Cd2Zn2S3Te [R3m], ε_biax = -3% in the (0001) plane
functional: HISS+SOC
computed smallest direct gap: 0.272 eV
energy relative to the unstrained cell: 16.22 meV/atom
mean in-plane stress, positive in tension: -3.734 GPa

CdAl2SeTe3 [P1], uniaxial strain ∥ [010]: -1.5%
functional: DD-RSH-CAM
computed smallest direct gap: 2.759 eV

MgZn3Se3Te [R3m]
functional: GW (G0W0 from r²SCAN)
computed smallest direct gap: 2.019 eV

LuBi2O4Cl [P4/mmm]
functional: DFT-LDA
computed smallest direct gap: 1.458 eV

PbGe2Si3N8 [R-3m]
functional: ωB97X
computed smallest direct gap: 7.078 eV

Mg2GaBiO6 [R3]
functional: PBEsol0
computed smallest direct gap: 3.816 eV

CaSnS3 [R-3c]
functional: HSE06 hybrid DFT
computed smallest direct gap: 1.121 eV
experiment: CaSnS3 (orthorhombic, Pnma): band gap 1.72 eV (film)

Sc3AlN4 [Pm-3m], -0.75% uniaxial strain along [001]
functional: HSE06 hybrid DFT
computed smallest direct gap: 1.417 eV
energy relative to the unstrained cell: 0.717 meV/atom
uniaxial stress, positive in tension: -2.814 GPa

SnSi3 [P3m1], uniaxial strain ∥ [0001]: -1%
functional: TASK
computed smallest direct gap: 0.731 eV

Zr2TiSiO8 [Imm2]
functional: TM
computed smallest direct gap: 2.503 eV

CsZnAs [C2/m], under an applied pressure of 4 GPa
functional: LDA+SOC
computed smallest direct gap: 0.882 eV

MgCu2S2 [R-3m], with the lattice vectors of MgCu2Se2
functional: HSE12s
computed smallest direct gap: 1.614 eV

Al3PAsSb [P3m1]
functional: r²SCANh
computed smallest direct gap: 1.618 eV

Rb4Na2AsP [P-6m2], with the lattice vectors of K4Na2AsP
functional: r²SCAN+D3(BJ)
computed smallest direct gap: 0.820 eV

MgC2 [P42/mnm], ε_biax = -0.5% in the (001) plane
functional: M06-2X
computed smallest direct gap: 6.728 eV

BeCd2Te3 [P3m1]
functional: HSE06 hybrid DFT
computed smallest direct gap: 1.898 eV

MoBr6 [P-31m], under an applied pressure of 4.5 GPa
functional: HSE06+D3(BJ)
computed smallest direct gap: 0.380 eV

Sr4BaTe5 [I4/mmm]
functional: revM06
computed smallest direct gap: 3.775 eV

Zn6S3Se2Te [P31m]
functional: AM05+U
computed smallest direct gap: 1.380 eV

Pb2GaNbO6 [I4/m]
functional: WC
computed smallest direct gap: 2.593 eV

Ba2PCl [R-3m]
functional: optB88-vdW
computed smallest direct gap: 1.414 eV

YAgSe2 [P-3m1]
functional: DD-r²SCANH
computed smallest direct gap: 2.544 eV

Be2ZnCdTe4 [Pm]
functional: HSE06 hybrid DFT
computed smallest direct gap: 2.502 eV

Cu2ZnSnS4 [I-4], -1.5% uniaxial strain along [001]
functional: B1WC
computed smallest direct gap: 1.196 eV